1. Bi3SbTe6 (space group No. 166), O interstitial defect: the study of a defect (r2SCAN+rVV10, against HSE06's band edges) ΔHf of the defect at EF = E_VBM + Eg/2 in its most favorable growth limit 1.41 eV, formation energy of the interstitial with the Fermi level at midgap, referenced to the pure element -0.78 eV
2. CdCu2GeS3Te (space group No. 8), Cu-on-Cd antisite defect: the study of a defect (r2SCAN, against HSE06's band edges) ΔHf of the defect at EF = E_VBM + Eg/2 in its most favorable growth limit 0.22 eV, E_form (lowest-energy defect site, midgap EF, growth conditions favouring the defect) 0.22 eV
3. GeSc2Te4 (space group No. 12), K dopant on a Ge site: the study of a defect (r2SCAN+rVV10, against HSE06's band edges) ΔHf of the defect at EF = E_VBM + Eg/2 in its most favorable growth limit 0.46 eV, E_form (lowest-energy defect site, midgap EF, growth conditions favouring the defect) 0.46 eV
4. In4O12Sn3 (space group No. 2), Sb dopant on a Sn site: the study of a defect (r2SCAN, against HSE06's band edges) ΔHf of the defect at EF = E_VBM + Eg/2 in its most favorable growth limit -2.03 eV
5. zinc-blende MgSe (space group F-43m), Ga on Mg's site: the study of a defect (r2SCAN+rVV10, against HSE06's band edges, with one trapped carrier's self-interaction removed) ΔHf of the defect at EF = E_VBM + Eg/2 in its most favorable growth limit 0.14 eV
6. Se2W (space group No. 194), N interstitial defect: the study of a defect (r2SCAN+rVV10, against HSE06's band edges) ΔHf of the defect at EF = E_VBM + Eg/2 in its most favorable growth limit 3.26 eV, formation energy of the interstitial with the Fermi level at midgap, referenced to the pure element 2.23 eV
7. BeSe4Zn3 (space group No. 215), Te dopant on a Se site: the study of a defect (r2SCAN, against HSE06's band edges) ΔHf of the defect at EF = E_VBM + Eg/2 in its most favorable growth limit 0.28 eV
8. tetragonal BaO2 (space group I4/mmm), Rb on Ba's site: the study of a defect (r2SCAN, against HSE06's band edges, with one trapped carrier's self-interaction removed) ΔHf of the defect at EF = E_VBM + Eg/2 in its most favorable growth limit -0.32 eV
9. GaLa3O6 (space group No. 36), C interstitial defect: the study of a defect (r2SCAN, against HSE06's band edges) ΔHf of the defect at EF = E_VBM + Eg/2 in its most favorable growth limit 3.80 eV, formation energy of the interstitial with the Fermi level at midgap, referenced to the pure element 3.80 eV
10. As2O3 (space group P21), interstitial F: the study of a defect (r2SCAN+rVV10, against HSE06's band edges, with one trapped carrier's self-interaction removed) ΔHf of the defect at EF = E_VBM + Eg/2 in its most favorable growth limit 0.26 eV, formation energy of the interstitial with the Fermi level at midgap, referenced to the pure element -2.40 eV
11. As4MgSi2Zn (space group No. 82), Fe dopant on a Si site: the study of a defect (r2SCAN, against HSE06's band edges) ΔHf of the defect at EF = E_VBM + Eg/2 in its most favorable growth limit 1.09 eV, E_form (lowest-energy defect site, midgap EF, growth conditions favouring the defect) 1.09 eV
12. Cu2Ga2STe3 (space group No. 5), Ni dopant on a Cu site: the study of a defect (r2SCAN+rVV10, against HSE06's band edges) ΔHf of the defect at EF = E_VBM + Eg/2 in its most favorable growth limit 0.57 eV